Simulation summary

crystal  case  functional  remark  result
amorphous oxide with a metal composition of In:Ga:Zn = 3:1:1  interstitial H (charge 0; as H on metal; nearest metals Zn at 1.7 Å, Zn at 2.0 Å, In at 2.9 Å, In at 3.0 Å and In at 3.2 Å)  HSE  not checked against measurements; a learned potential made the glass; the structure isn't a minimum in HSE06  energy relative to the mean of the two neighbouring charge states, positive if this form is never stable, counting only the hydride at -1 2.08 eV
a-GaZnO (Ga:Zn = 1:2)  O vacancy holding one H (charge 0; as H on metal; the missing O was bonded to 1 Ga and 2 Zn; nearest metals Zn at 1.7 Å, Ga at 1.9 Å, Zn at 2.3 Å, Zn at 3.2 Å and Zn at 3.4 Å)  HSE  not checked against measurements; a learned potential made the glass; it may ionize in a larger cell  energy above the average of the two neighbouring charge states (positive values indicate a form that is never stable) 0.80 eV
amorphous oxide with a metal composition of In:Ga:Zn = 1:1:2  interstitial H (charge 0; as H on metal; nearest metals Zn at 1.6 Å, Zn at 2.1 Å, Zn at 2.8 Å, Zn at 3.2 Å and In at 3.3 Å)  HSE  not checked against measurements; a learned potential made the glass; the structure isn't a minimum in HSE06  energy relative to the mean of the two neighbouring charge states, positive if this form is never stable, counting only the hydride at -1 2.16 eV